NaInTe2 (space group R-3m) by vdW-DF2 → K<sub>0</sub> 22 GPa
orthorhombic titanium molybdenum silicide (TiMo<sub>3</sub>Si<sub>2</sub>) (space group Fmm2, #42) by HSE06 → K<sub>0</sub> 238 GPa
cubic Be<sub>4</sub>O<sub>3</sub>S (space group P-43m, #215) by PBEsol → K<sub>0</sub> 168 GPa
cubic Ta-Pd compound Ta<sub>3</sub>Pd (space group Pm-3n, #223) by MACE-MPA-0 (machine-learned potential) → K<sub>0</sub> 213 GPa
Zn8S6TeSe (space group Pm) by MACE-MPA-0 (machine-learned potential) → K<sub>0</sub> 63 GPa
KInSi (space group P-6m2) by PBEsol → K<sub>0</sub> 29 GPa
ZrAuCuAl (space group F-43m) by HSE06 → K<sub>0</sub> 141 GPa
orthorhombic ordered YSc<sub>0.5</sub>In<sub>0.5</sub>N<sub>2</sub> (space group Cmmm, #65) by SevenNet-l3i5 (machine-learned potential) → K<sub>0</sub> 164 GPa
NiAgAl4 (space group P4/mmm) by PBEsol → K<sub>0</sub> 103 GPa
Be4ZrTi (space group Immm) by HISS → K<sub>0</sub> 130 GPa
tetragonal francium sodium mercury sulfide (FrNaHgS<sub>2</sub>) (space group I-4m2, #119) by PBEsol → K<sub>0</sub> 24 GPa
rhombohedral calcium aluminum phosphide (CaAl<sub>2</sub>P<sub>2</sub>) (space group R-3m, #166) by PBEsol → K<sub>0</sub> 71 GPa
orthorhombic AsLa<sub>3</sub>S<sub>2</sub> (space group Immm, #71) by HSEsol → K<sub>0</sub> 86 GPa
trigonal ordered Mg<sub>0.25</sub>Hg<sub>0.125</sub>Zn<sub>0.625</sub>Te (space group P3m1, #156) by PET-OMat-S+D3(BJ) (machine-learned potential) → K<sub>0</sub> 43 GPa
monoclinic ordered In<sub>0.5</sub>GaAl<sub>1.5</sub>As<sub>2</sub>Bi (space group Cm, #8) by PBEsol → K<sub>0</sub> 56 GPa
monoclinic AgBr<sub>3</sub>I<sub>2</sub>Tl<sub>4</sub> (space group C2/m, #12) by PBEsol → K<sub>0</sub> 16 GPa
tetragonal ordered Cs<sub>0.5</sub>Na<sub>0.5</sub>MgSb (space group P4mm, #99) by PBEsol → K<sub>0</sub> 19 GPa
hexagonal Ca-Mg-Sc compound CaMg<sub>6</sub>Sc (space group P-6m2, #187) by PET-OMat-S (machine-learned potential) → K<sub>0</sub> 34 GPa
orthorhombic Rh-Pt-Zn-Sn compound RhPtZnSn (space group Pmmm, #47) by HSE06 → K<sub>0</sub> 183 GPa
rhombohedral scandium zinc gallium selenide (ScZn<sub>3</sub>GaSe<sub>6</sub>) (space group R3m, #160) by PBEsol → K<sub>0</sub> 55 GPa
monoclinic potassium magnesium bismuth oxide (K<sub>3</sub>Mg<sub>2</sub>BiO<sub>6</sub>) (space group C2/m, #12) by PBEsol → K<sub>0</sub> 87 GPa
tetragonal titanium aluminum germanide (Ti<sub>4</sub>AlGe) (space group I422, #97) by PBEsol → K<sub>0</sub> 126 GPa
cubic Cu-Pt-Al compound CuPt<sub>3</sub>Al<sub>8</sub> (space group Pm-3m, #221) by HSE06 → K<sub>0</sub> 125 GPa
cubic Nb-Cu compound Nb<sub>3</sub>Cu (space group Pm-3n, #223) by PET-OMAD-S (machine-learned potential) → K<sub>0</sub> 153 GPa
cubic calcium cadmium silicide (Ca<sub>2</sub>CdSi) (space group Fm-3m, #225) by HSE06 → K<sub>0</sub> 40 GPa
tetragonal Rh-Ni-Mg compound RhNiMg<sub>2</sub> (space group P4/mmm, #123) by HSE06 → K<sub>0</sub> 112 GPa
cubic Nb-W compound Nb<sub>3</sub>W<sub>5</sub> (space group Im-3m, #229) by HSE06 → K<sub>0</sub> 273 GPa
tetragonal barium silver silicide (BaAg<sub>3</sub>Si) (space group I4mm, #107) by PET-OMAD-S (machine-learned potential) → K<sub>0</sub> 65 GPa
Zn4GaGe (space group Pmmm) by PET-OMat-S (machine-learned potential) (remark: doubtful: it relaxed to a cell whose proportions differ from the given one's by over 8%) → K<sub>0</sub> 60 GPa
MgZn3F8 (space group Immm) by PBEsol → K<sub>0</sub> 107 GPa
rhombohedral calcium gold silicide (Ca<sub>2</sub>Au<sub>3</sub>Si) (space group R-3m, #166) by PBEsol → K<sub>0</sub> 94 GPa
monoclinic ordered MgSe<sub>0.125</sub>S<sub>0.125</sub>Te<sub>0.75</sub> (space group Pm, #6) by PET-OMat-S (machine-learned potential) → K<sub>0</sub> 36 GPa